{"compound": "Fe₂PdNi₆", "space_group": "C2/m, monoclinic", "method": "EAM (force field)", "arithmetic mean of the Voigt and Reuss shear moduli [GPa]": 60.29, "Young's modulus (Voigt–Reuss–Hill average) [GPa]": 160.1, "Hill-averaged Poisson ratio": 0.328, "vL (polycrystal) [km s⁻¹]": 5.086, "isotropic aggregate VS [km s⁻¹]": 2.573, "Debye temperature from elastic constants [K]": 379.9}
{"compound": "anti-ThCr2Si2-type Gd₂BiO₂", "system": "(001)-plane biaxial strain: -1%", "method": "DFT-PBEsol", "V/N [Å3/atom]": 19.9}
{"compound": "TiTaAl", "space_group": "P6₃/mmc, hexagonal", "method": "DFT-r2SCAN", "density of electronic states g(E) within roughly 0.2 eV on either side of the Fermi level [states/eV per atom]": 0.344, "arithmetic mean of the Voigt and Reuss shear moduli [GPa]": 93.88, "Young's modulus (Voigt–Reuss–Hill average) [GPa]": 234.6, "elastic modulus C11 [GPa]": 294.9, "elastic modulus C12 [GPa]": 101.2, "elastic modulus C13 [GPa]": 71.12}
{"compound": "SrCa3O12", "space_group": "C2", "method": "optB88-vdW", "remark": "doubtful: it includes the strain energy of another functional's geometry", "heat of formation [eV atom⁻¹]": -1.91}
{"compound": "Hg3Zn2S2Te3", "space_group": "Imm2", "method": "BEEF-vdW", "heat of formation [eV atom⁻¹]": -0.24}
{"compound": "BaIrBi₂", "space_group": "Cmcm, orthorhombic", "method": "optPBE-vdW", "remark": "doubtful: it includes the strain energy of another functional's geometry", "heat of formation [eV atom⁻¹]": -0.42}
{"compound": "TeSeO4", "space_group": "C2", "method": "MACE-MPA-0+D3(BJ) (machine-learned potential)", "heat of formation [eV atom⁻¹]": -1.04}
{"compound": "Y₂Os₂CGe₂", "space_group": "C2/m, monoclinic", "system": "in the Y₂Fe₂CGe₂ lattice", "method": "DFT-PBEsol", "density of electronic states g(E) within roughly 0.2 eV on either side of the Fermi level [states/eV per atom]": 0.433}
{"compound": "Mg8SSe7", "space_group": "P3m1", "method": "G0W0+BSE", "refractive index at 589 nm including excitonic effects": 2.295}
{"compound": "AcOH", "space_group": "R-3m", "method": "DFT-HSE06", "computed Eg (direct) [eV]": 4.863}
{"compound": "ordered Ba₀.₅Ca₀.₅Pb₂", "space_group": "Pnma, orthorhombic", "system": "(010)-plane biaxial strain: +1.5%", "method": "PET-OMat-S (machine-learned potential)", "E_strain [meV atom⁻¹]": 2.578, "average in-plane normal stress (+ tensile, − compressive) [GPa]": 0.773}
{"compound": "FeCo₄Pt₆Rh", "space_group": "Pmm2, orthorhombic", "method": "DFT-r2SCAN", "density of electronic states g(E) within roughly 0.4 eV on either side of the Fermi level [states/eV per atom]": 0.812, "spin polarisation of the electronic states near the Fermi level [%]": -47.34, "largest local magnetic moment (spin contribution) [Bohr magnetons]": 3.278}